Simulation summary

According to Boltzmann equation in the hybrid HSE06, Mg$_{6}$Cd$_{2}$SeS$_{7}$ [P3m1] (temperature: 300) has an average lattice thermal conductivity at room temperature from the Boltzmann transport equation (HSE06) of 10.66 W/mK, a min. principal κ$_{L}$ (300 K, BTE, HSE06) of 2.76 W/mK, a max-to-min anisotropy ratio of the phonon thermal conductivity at room temperature from HSE06 BTE calculations of 5.29, a HSE06 mean relative line width of the phonon modes at room temperature from the Peierls-Boltzmann equation of 1.05 % and a coherence fraction κ$_{C}$/κ$_{L}$ at room temperature (HSE06, BTE) of 1.55 %.